Simulation summary

With GGA-PBEsol, we obtain for NbW3MoC5 (P3m1) an electrical resistivity at 300 K of 21.7 μΩ·cm.

With r²SCAN, we obtain for Hf4CB3 (Pm-3m, no. 221) an electrical resistivity at 300 K of 8.4 μΩ·cm.

Calculations on Nb2TiMo (Cmm2, no. 35) with GGA-PBEsol yield an electrical resistivity at 300 K of 33.6 μΩ·cm.

With r²SCAN, we obtain for Ti3NbCN3 (Pmm2, no. 25) an electrical resistivity at 300 K of 25.2 μΩ·cm.

With r²SCAN, we obtain for ScAg2In4 (P4/mmm, no. 123) an electrical resistivity at 300 K of 16.9 μΩ·cm.

Calculations on Cu3Zn5 (Cmmm, no. 65) with r²SCAN yield an electrical resistivity at 300 K of 3.7 μΩ·cm.

With r²SCAN, we obtain for TiNbAlC (P-6m2, no. 187) an electrical resistivity at 300 K of 23.1 μΩ·cm. Experimentally, TiNbAlC (P63/mmc) has a resistivity of 78 μΩ cm (300 K).

Calculations on Ti2InS (R3m, no. 160) with r²SCAN yield an electrical resistivity at 300 K of 42.0 μΩ·cm.